DFT results

compound & symmetry & functional & density of states within about 0.4 eV of the Fermi level [states/eV per atom] \\
\hline
IrPt2PdSi4 & Pm & PBEsol & 0.231 \\